At the r2SCAN+rVV10 level, Tl4SeClF [P2_1/m] shows a volume per atom of 28 Å3/atom.
At the r2SCAN+rVV10 level, Ce2SnBr8 [C2/m] shows a volume per atom of 32 Å3/atom.
According to r2SCAN+rVV10, ordered Cs1.5Rb0.5ThTe3 [C2/m] has a volume per atom of 44 Å3/atom.
At the r2SCAN level, KLiPO3F·H2O [P2_1/c] shows a volume per atom of 12 Å3/atom.